DFT results

| Crystal | Space group | Case | Theory | Cell volume per atom [Å³/atom] |
|---|---|---|---|---|
| trigonal AlB3N2P2 | P3m1 | - | DFT-LDA | 11.3 |
| tetragonal CdPbSe2 | P4/mmm | - | DFT (PBEsol) | 25.4 |
| orthorhombic LuN3Sc2 | Immm | +1.6% uniaxial strain parallel to [001] | DFT (PBE) | 12.3 |
| orthorhombic CoPdRuSi6 | Imm2 | - | DFT (PBEsol) | 14.2 |
| monoclinic ordered Hf0.25Zr0.75S2 | C2/m | - | DFT (r2SCAN) | 19.6 |
| hexagonal BGaNP | P-6m2 | (0001) in-plane biaxial strain of +1.2% | RPBE+D3 | 15.9 |
| trigonal AlAs2B | P-3m1 | - | DFT-LDA | 17.6 |
| tetragonal CoIr | P4/mmm | - | PET-OMat-S (machine-learned potential) | 12.6 |
| trigonal CoFeNi | P3m1 | +3% uniaxial strain parallel to [0001] | DFT (PBEsol) | 10.8 |
| monoclinic Cu3Sb2Sn2 | Cm | - | PET-OMat-S (machine-learned potential) | 20.7 |
| rhombohedral PbSSnTe | R3m | (0001) in-plane biaxial strain of -1.5% | MACE-MPA-0 (machine-learned potential) | 30.4 |
| AlP | P63/mmc | at 2 GPa, started as P63/mmc | r2SCAN+rVV10 | 23.3 |
| trigonal AuCuGe2 | P-3m1 | (10-10) in-plane biaxial strain of +2% | DFT (PBE) | 18.2 |
| trigonal ordered Mg0.25Zn0.75Se | P3m1 | - | r2SCAN+D3(BJ)-ATM | 23.3 |
| TaReSe3Te | P3m1 | - | rev-vdW-DF2 | 22.4 |
| RuNiSi2 | P21 | +2% biaxial strain in the (001) plane | MACE-MPA-0 (machine-learned potential) | 12.4 |